First-principles data

compound  space group  system  method  remark  result
monoclinic Bi3SbSeTe5  Cm  -  rVV10  -  mean atomic volume 34.7 A^3/atom
trigonal SnCd5S4Se2  P-3m1  fixed Pb5SnS4Se2 cell  DFT (r2SCAN)  -  lowest zone-center optical phonon frequency (negative if imaginary) -120.7 1/cm
tetragonal HgRb2Se2  I4/mmm  -  PET-OMat-S (machine-learned potential)  -  mean atomic volume 44.2 A^3/atom
SnGe  P63mc  +1% uniaxial strain along [0001]  HSEsol  -  N(E) within ~0.2 eV of E_F 0.008 states/eV per atom
tetragonal Mg2K2PSb  P4mm  -  hybrid DFT (HSE06)  -  computed smallest valence-to-conduction band gap at the same k-point 1.845 eV
tetragonal CuCaBa  P4/nmm  -  r2SCAN+SOC  -  N(E) within ~0.2 eV of E_F 0.946 states/eV per atom
NiSb2  Pnnm  -  DFT (LDA)  -  N(E) within ~0.2 eV of E_F 0.429 states/eV per atom
trigonal Al8Y3Ba  P3m1  -  DFT (LDA)  -  N(E) within ~0.4 eV of E_F 0.556 states/eV per atom
cubic AlCa3N  Pm-3m  -  DFT (LDA)  -  mean atomic volume 22.4 A^3/atom
trigonal AsP  P-3m1  under an applied pressure of 6 GPa  rVV10  -  lowest zone-center optical phonon frequency (negative if imaginary) 56.70 1/cm
Au5Al  P4/mmm  -  LAK  -  heat of formation -0.06 eV per atom
orthorhombic CdAu2GeSe2Te2  Fmm2  fixed Ag2CdGeSe2Te2 cell  MACE-MPA-0 (machine-learned potential)  without LO-TO splitting  highest Γ-point phonon frequency 184 1/cm